According to PBEsol, LiGeNO (Pmmn, orthorhombic) has an electron effective mass m* of 0.31 m₀.
At the HSE06 level, Pt2P3N (P21, monoclinic) shows an electron effective mass m* of 0.44 m₀.